monoclinic HfO₂ in P2₁/c, C-W pair (C_O–W_Hf), charge -2, spin 1, on the O site with 4 Hf at a mean 2.20 Å, about C1 symmetry, nucleus: Hf with 6 O at 2.08 to 2.27 Å and 1 C at 2.16 Å, 3.26 Å from the atom with the most spin; HSE06 hybrid DFT (remark: hardly checked against measurements for such a metal; the isotropic part lacks core polarization); ¹⁷⁷Hf isotropic hyperfine parameter a_iso 22.2 MHz; axial part (A∥ − A_iso)/2 of the ¹⁷⁷Hf hyperfine tensor -0.57 MHz